Computed values

Within DFT-r2SCAN, cubic NiRhZnAl in F-43m is found to have an imaginary dielectric function ε$_{2}$ (interband only) at 0.5 eV of 42, an imaginary dielectric function ε$_{2}$ (interband only) at 0.75 eV of 24, an imaginary dielectric function ε$_{2}$ (interband only) at 1 eV of 19, an imaginary dielectric function ε$_{2}$ (interband only) at 1.25 eV of 17, an imaginary dielectric function ε$_{2}$ (interband only) at 1.5 eV of 16 and an imaginary dielectric function ε$_{2}$ (interband only) at 2 eV of 15.